hexagonal Nb4 Ni3 (P6/mmm), on the lattice of Nb4Au3
functional: HSE
elastic constant C33: 196.2 GPa
elastic constant C44: 49.98 GPa
Poisson's ratio (Hill average): 0.175
longitudinal speed of sound in a polycrystal: 4.617 km/s
transverse speed of sound in a polycrystal: 2.897 km/s
elastic Debye temperature: 364.1 K